Calculated properties

SrMgAuZn2 in Imm2 was studied in r²SCAN, where its reflectivity at 450 nm equals 61 %, its reflectivity at 550 nm equals 73 %, its reflectivity at 633 nm equals 81 % and its reflectivity at 650 nm equals 81 %.
Within r²SCAN, Ni₅GaAl₂ in I4/mmm is found to have a reflectivity at 450 nm of 45 %, a reflectivity at 550 nm of 54 %, a reflectivity at 633 nm of 56 % and a reflectivity at 650 nm of 56 %.